Simulation summary

Q: What does rev-vdW-DF2 give for MoSSe in Pm, no. 6?
A: The heat of formation is -0.86 eV per atom.

Q: What does GGA-PBEsol give for Sn9Ge3Si8 in C2, no. 5 (uniaxial strain ∥ [001]: -1%)?
A: The energy difference ΔE with respect to the unstrained lattice is 0.595 meV atom⁻¹ and the uniaxial stress (tension positive) is -0.668 GPa.

Task: estimate the PET-OMAD-S (machine-learned potential) result for Zn2HgCdS4 in Aem2, no. 39.
Answer: shear sound speed (polycrystalline) 2.113 km s⁻¹ and θD from the mean sound velocity 252.5 K

Task: estimate the r²SCAN result for SnSi3C2Ge2 in P-4m2, no. 115.
Answer: heat of formation 0.12 eV per atom

Task: estimate the WC result for ZrAl3-type Pd3In in I4/mmm (+0.5% uniaxial strain along [001]) (remark: doubtful: the average over energy may be far from the value at the Fermi level itself, and can even change the other way).
Answer: density of states within about 0.2 eV of the Fermi energy 0.443 states/eV per atom

Q: What does HSE give for ZnCu2GeTe4 in Aem2, no. 39 (remark: doubtful: it includes the strain energy of another functional's geometry)?
A: The energy relative to the ordered I-4 structure is 64.25 meV atom⁻¹.

Q: What does rev-vdW-DF2 give for alpha-cristobalite SiO2 in P41212, no. 92?
A: The K0 is 23 GPa.
Measurements on SiO2 (P41212) find a bulk modulus of 16.4 GPa (α-cristobalite, 298 K, adiabatic).

Q: What does PET-OMAD-S (machine-learned potential) give for Tl2SbBi in P-4m2, no. 115?
A: The heat of formation is 0.21 eV per atom.

Task: estimate the PET-OMat-S (machine-learned potential) result for SnSi5 in R32, no. 155 (lattice fixed to that of GeSi5).
Answer: K0 97 GPa

Task: estimate the GGA-PBEsol result for Mn3SO8 in P2, no. 3 (remark: not the ground state).
Answer: net magnetic moment μ 0.77 Bohr magnetons per atom

Task: estimate the r²SCAN result for AlKSiO4 in I-4, no. 82 (-1.5% equibiaxial strain in (001), other strain components zero).
Answer: strong-absorption edge at α = 10 × 10⁴ cm⁻¹ 7.445 eV, reflectance at 589 nm 4.364 %, optical constant n at 589 nm 1.528, extinction coefficient κ (λ = 589 nm) 0.000, optical constant n at 193 nm 1.706 and extinction coefficient κ (λ = 193 nm) 0.003
Measurements on unstrained AlKSiO4 (kaliophilite) find a refractive index of 1.532 (at 589 nm).

Q: What does MACE-MPA-0 (machine-learned potential) give for PdNaCsSe2 in Imm2, no. 44?
A: The heat of formation is -0.78 eV per atom.